DFT results

Si at a Σ3(110) twist GB in bcc W, W substitutional site, 1.3 Å off the boundary plane, 1 solute/0.85 nm² | r²SCAN (remark: this method missed its lab check) | segregation energy from a substitutional site in bulk W (negative if bound) -0.33 eV